First-principles data

## BaHf(BO3)2 (space group R-3c), Be on B's site
r2SCAN with HSE06 band edges results
remark: further charges may be stable
unpaired electron number in the q = +2 state: 1
unpaired electron number in the q = 0 state: 1
unpaired electron number in the q = -1 state: 0.00

## alpha-tin(II) oxide (space group P4/nmm), O-site N (NO)
HSE06 results
net spin moment at charge -1: 0 Bohr magnetons

## B-Nb2O5 (space group C2/c), self-trapped electron
r2SCAN results
energy gain of the trapped state over the delocalized state: 0.05 eV
trap level below the conduction band edge: 0.67 eV
lattice deformation energy: 0.62 eV

## monoclinic NaMg(SO$_4$)F (space group C2/c), (130)-oriented surface, terminated by 2 O, with OF beneath
r2SCAN results
outward relaxation of surface O atoms relative to the slab center: -0.11 Å

## orthorhombic Si$_2$(CN$_2$)N$_2$ (space group Aea2), N-site O (ON), site 8b, x/a = 0.03, y/b = 0.09, z/c = 0.06
DD-RSH-CAM results
zero-phonon line energy E$_{ZPL}$ for capture of a hole by the defect with charge 0: 3.78 eV
reorganisation energy λ for hole capture by a centre of charge 0: 2.73 eV
average phonon energy for hole capture in charge state 0: 105 meV
Huang–Rhys factor (lower bound) for hole capture in the 0 charge state: 26.0
classical barrier for nonradiative hole capture in charge state 0: 0.10 eV

## Zr3AlN (space group Cmcm), dilute Co solute
r2SCAN results
remark: it replaces Al; with a chemical potential of -1.34 eV for the replaced atom
ΔH$_{sol}$ (elemental solute reference): -0.03 eV

## SrMgZnF6 (space group P-31c), Sr vacancy
HSE06 results
remark: further charges may be stable
E(-/2-) - E$_{VBM}$: 1.07 eV
E$_{CBM}$ - E(-/2-): 6.79 eV

## wurtz-stannite Li$_2$CdSiS$_4$, Cd-site In (InCd)
r2SCAN with HSE06 band edges results
E(+/0) - E$_{VBM}$: 2.83 eV
E$_{CBM}$ - E(+/0): 1.03 eV
E(0/-) - E$_{VBM}$: 2.93 eV
E$_{CBM}$ - E(0/-): 0.93 eV

## tetragonal YCuOSe (space group P4/nmm), Cu-site vanadium
r2SCAN with HSE06 band edges results
PL band width W(300 K) for hole capture by the 0 state: 0.41 eV

## HgCd2SeS2 (space group Cmc21), Hg vacancy
r2SCAN+rVV10 with HSE06 band edges results
remark: further charges may be stable
E(2+/-) - E$_{VBM}$: 0.50 eV
E$_{CBM}$ - E(2+/-): 0.89 eV
E(-/2-) - E$_{VBM}$: 0.76 eV
E$_{CBM}$ - E(-/2-): 0.63 eV

## Chevrel-phase Mo$_3$Te$_4$, (11$\bar{2}$0)-oriented surface, Te-terminated, with Te beneath
r2SCAN results
work function: 5.2 eV

## tetragonal Rh$_2$VSn (space group I4/mmm), Sn–V exchange defect, charge: 0
r2SCAN results
formation energy of a pair of neighbouring anti-site defects: 1.27 eV